Simulation summary

We ran r²SCAN on cubic ScPdZn4 (space group No. 216) and found that its plasma energy ħω_p is 3.29 eV, its Fermi velocity vF (rms) is 2.89 ×10⁵ m/s, its figure of merit ρ0λ is 14.2 ×10⁻¹⁶ Ω m² and its spin polarization of the current is 6 %.
We ran r²SCAN on monoclinic Ba8CuSi16 (space group No. 6) and found that its elastic constant C46 is 1.0 GPa.
We ran r²SCAN+rVV10 on C11H14O4 (space group P21) and found that its hull distance is 192 meV atom⁻¹, its E_coh is 4.76 eV/atom and its crystallographic density Dx is 1.48 g/cm3.
When tetragonal cadmium silicon diarsenide (space group No. 115) is calculated with r²SCAN, the heat of formation is -0.11 eV/atom. Experiment gives CdSiAs2 (I-42d) a formation enthalpy of -74.5 kJ/mol.
We ran r²SCAN on La2FeGe4 (space group Amm2) and found that its V/N is 22.4 Å³/atom.
When orthorhombic Ag3ZnAl4 (space group No. 71) is calculated with r²SCAN, the average Bader charge of Ag is -1.28 e, the average Bader charge of Zn is 0.21 e and the average Bader charge of Al is 0.91 e.
We ran r²SCAN on rhombohedral La2CF (space group No. 160) and found that its Re(ε) at 633 nm is 6.3 and its imaginary permittivity ε″ at 633 nm is 7.1.
When orthorhombic TiZnSn (space group No. 38) is calculated with r²SCAN, the shortest Ti–Zn bond length is 2.73 Å, the shortest Zn–Sn bond length is 2.74 Å and the shortest Ti–Sn bond length is 2.80 Å.